DFT results

With RPBE on r²SCAN geometries, we obtain for a Cu interstitial (Cuᵢ) in RhSi (rhodium silicide) (Pnma, No. 62) (remark: not checked against measurements) an E_sol(Cu) vs. bulk Cu of 1.94 eV.
With r²SCAN+rVV10, we obtain for one HF molecule in amorphous Si₄₄O₆₆ cell representing SiOₓ at x = 1.5 (lowest-energy site in one cell, centered 2.74 Å from the nearest atom of the pristine glass, shortest contact H–O 1.75 Å) (remark: not checked against measurements; the glass is a bond-switching model) an insertion energy (from the gas phase, negative when bound) of -0.60 eV and a zero-point correction to the dissolution energy of 0.07 eV.